DFT results

## Pt$_3$Ag intermetallic (I4/mmm, No. 139), Mg$_{Ag}$ center, 1 in 8
DFT (r2SCAN) results
substitutional energy: -2.43 eV

## LaZnC (C2/m), Au substituting for Zn, 1 in 8
hybrid DFT (HSE06) results
remark: doubtful: it includes the strain energy of another functional's geometry
substitutional energy: -0.71 eV

## A15 Nb$_3$Ge (Pm$\bar{3}$n, No. 223), Sc$_{Ge}$ center, 1 in 8
optB88-vdW results
remark: doubtful: it includes the strain energy of another functional's geometry
substitutional energy: 0.90 eV

## TiNb$_2$Mo$_3$ intermetallic (P4/mmm, No. 123), Hf$_{Nb}$ center, 1 in 8
hybrid DFT (HSE06) results
remark: doubtful: it includes the strain energy of another functional's geometry
substitutional energy: 0.71 eV

## Mg$_5$In$_4$Ga intermetallic (P4/mmm, No. 123), Cd$_{In}$ center (site 2 of 2), 1 in 16
PET-OMAD-S (machine-learned potential) results
substitutional energy: 0.05 eV

## Pd3In2S2 (R-3m), O substituting for S, 1 in 8
r²SCAN+rVV10 results
substitutional energy: 0.07 eV

## cesium gallium phosphide (Cs$_3$GaP$_2$) (P2$_1$/c, No. 14), Cd$_{Ga}$ center (site 1 of 2), 1 in 8
revTPSS results
remark: doubtful: it includes the strain energy of another functional's geometry
substitutional energy: 1.42 eV

## copper chromium selenide (Cu$_4$CrSe$_4$) (I$\bar{4}$2m, No. 121), Mo$_{Cr}$ center, 1 in 4
DFT (r2SCAN) results
remark: doubtful: it includes the strain energy of another functional's geometry
substitutional energy: 0.43 eV

## FeCo2Ga (Fm-3m), Nb substituting for Fe, 1 in 8
DFT (PBEsol) results
substitutional energy: -0.13 eV

## rubidium uranium copper sulfide (RbUCuS$_3$) (Cmcm, No. 63), P$_{S}$ center (5-fold site), 1 in 18
BEEF-vdW results
remark: doubtful: it includes the strain energy of another functional's geometry
substitutional energy: 1.68 eV

## Co$_3$PdNi$_6$ intermetallic (P2$_1$/m, No. 11), Ag$_{Pd}$ center, 1 in 4
DFT (r2SCAN) results
substitutional energy: 0.78 eV

## CaMgLaAg intermetallic (P4mm, No. 99), In$_{Mg}$ center, 1 in 8
DFT (PBEsol) results
substitutional energy: -0.94 eV

## chalcopyrite CuAlS$_2$, Sn$_{Cu}$ center, 1 in 10
DFT (r2SCAN) results
substitutional energy: 3.55 eV

## WNi$_9$Sn$_2$ intermetallic (P4/mmm, No. 123), Zn$_{Sn}$ center, 1 in 8
hybrid DFT (HSE06) results
substitutional energy: -0.12 eV

## ruthenium oxide (RuO$_2$) (P4$_2$/mnm, No. 136), Zr$_{Ru}$ center, 1 in 8
LAK results
remark: doubtful: it includes the strain energy of another functional's geometry
substitutional energy: -6.02 eV

## magnesium boride (MgB$_4$) (Pnma, No. 62), Fe$_{B}$ center (6-fold site), 1 in 32
SevenNet-l3i5 (machine-learned potential) results
substitutional energy: 1.03 eV

## β-KP$_2$SbSe$_6$ (P2$_1$, No. 4), Sr$_{K}$ center, 1 in 4
DFT (PBEsol) results
substitutional energy: -1.02 eV

## In$_3$Ga$_5$As$_7$Sb (P1, No. 1), Al$_{Ga}$ center (site 2 of 5), 1 in 10
PET-MAD-S 1.6 (machine-learned potential) results
substitutional energy: -0.33 eV

## indium gallium aluminum phosphide (InGa$_4$Al$_3$P$_8$) (Pm, No. 6), Ge$_{Ga}$ center (site 3 of 3), 1 in 8
hybrid DFT (HSE06) results
remark: doubtful: it includes the strain energy of another functional's geometry
substitutional energy: 1.95 eV

## HfFeZn$_4$ intermetallic (F$\bar{4}$3m, No. 216), Ti$_{Hf}$ center, 1 in 4
OFR2 results
remark: doubtful: it includes the strain energy of another functional's geometry
substitutional energy: 0.37 eV

## magnesium silver indium selenide (Mg$_2$AgInSe$_4$) (I$\bar{4}$2m, No. 121), Si$_{In}$ center, 1 in 5
PET-OMat-S (machine-learned potential) results
substitutional energy: 1.12 eV

## indium gallium arsenide (In$_7$GaAs$_8$) (I$\bar{4}$m2, No. 119), Te$_{As}$ center (next to 4 In), 1 in 16
DFT (r2SCAN) results
substitutional energy: 0.57 eV

## 2H-TaS2 (P63/mmc), Mo substituting for Ta, 1 in 8
PET-OMAD-S (machine-learned potential) results
remark: doubtful: it includes the strain energy of another functional's geometry
substitutional energy: 0.50 eV

## nickel telluride (NiTe) (R3m, No. 160), P$_{Te}$ center, 1 in 15
DFT (LDA) results
remark: doubtful: it includes the strain energy of another functional's geometry
substitutional energy: -0.13 eV